Calculated properties

Ca3O4V (#221) / the RPA on the spins' coupling (on r2SCAN+U's orbitals) / RPA energy difference ΔE = E(AFM) − E(FM): -49 meV per magnetic atom / RPA superexchange coupling across one anion: -8.1 meV